Calculated properties

ωB97M-V/SMD//B3LYP-D4 with 12 explicit outer waters gives [Cr(NH₃)(H₂O)₅]3+ = [Cr(NH₃)(OH)(H₂O)₄]2+ + H+ (aqueous) (remark: this method missed its lab check; the method's mean absolute error on like measurements is 1.6 log units) an acid dissociation constant (pKa) at 25 °C of 2.3 and a standard reaction Gibbs energy at 25 °C of 13.2 kJ/mol.

ωB97M-V/SMD//B3LYP-D4 with 12 explicit outer waters plus a DLPNO-CCSD(T) correction found without them predicts that the reaction [TiO(C₂H₂O₄)(H₂O)₄]²⁺ ⇌ [Ti(C₂O₄)(OH)(H₂O)₃]⁺ + H₂O + H⁺ in aqueous solution (ligand, in any protonation state: oxalate) (remark: the same calculation in ωB97M-V/SMD missed its lab check; the method's mean absolute error on like measurements is 1.9 log units; a structure keeps a stray imaginary mode) has an acid dissociation constant (pKa) at 25 °C of 0.8.